Calculated properties

| Crystal | Space group | Method | CIE 1976 lightness | CIELAB a* | b* value | CIE 1976 a,b chroma |
|---|---|---|---|---|---|---|
| yttrium gallium arsenide Y$_{2}$GaAs | Cmcm | r2SCAN | 69 | 0.00 | -1 | 1 |
| LaPtZn4 | Pmma | r2SCAN | 79 | -4 | 2 | 5 |
| Ba4Mg6F19 | I23 | r2SCAN | 16 | 6 | 12 | 14 |
| tantalum sulfide Ta$_{3}$S$_{4}$ | P6$_{3}$/m | r2SCAN | 70 | 2 | -1 | 2 |
| intermetallic V$_{9}$Mn$_{2}$ | C2/m | r2SCAN | 81 | 0.00 | 3 | 3 |
| intermetallic LaRuSn$_{3}$ | Pm$\bar{3}$n | r2SCAN | 78 | 1 | 5 | 5 |
| intermetallic TiFe$_{2}$Ni | P4/mmm | r2SCAN | 82 | -2 | 3 | 4 |
| Nb5Cu | Cmmm | r2SCAN | 83 | 1 | 5 | 5 |